DFT results

1. NaWSi2 (P21/m, monoclinic): r2SCAN meta-GGA volume 20.0 Å³/atom
2. Ga2Sn2O3 (P-3, trigonal): r²SCAN+rVV10 formation energy -1.44 eV/atom